- amorphous HfO2 with 6.7 OH per nm², reaction O-H* + Ta(NMe2)5 → O-Ta(NMe2)4* + HNMe2 (Ta(NMe2)5 = pentakis(dimethylamido)tantalum), 1.19 nm² cell, gas at 10 Pa: transition-state theory on ωB97M-V//r2SCAN+rVV10 (remark: not checked against measurements; a lower, reacted state exists; an upper limit; one patch of a glass that a learned potential made) Arrhenius activation energy of desorption of the gaseous product (250 °C) 0.74 eV, log10 of the rate constant of desorption of the gaseous product in s⁻¹ (250 °C) 11.4